DFT results

formula  system  theory  remark  log10 uptake rate on Ru(0001) minus log10 uptake rate on SiO2 at 150 °C  log10 uptake rate on Ru(0001) minus log10 uptake rate on SiO2 at 250 °C  log10 uptake rate on Ru(0001) minus log10 uptake rate on SiO2 at 350 °C
clean ruthenium (0001) versus OH-terminated amorphous SiO2 (4.1 OH/nm²)  initial uptake of pentakis(dimethylamido)tantalum after the inhibitor acetylacetone (enol) (100 Pa; a layer with a one-molecule gap in each cell wherever it stays), precursor at 10 Pa  transition-state theory on optB88-vdW//r2SCAN+rVV10 (no better than guessing on published processes)  r2SCAN+rVV10 missed its lab check on sticking probabilities; first steps on ideal surfaces, not a film's selectivity; one patch of a glass that a learned potential made; the slab has a lower form; this approach missed its lab check on selectivity  -1.8  -3.5  -4.6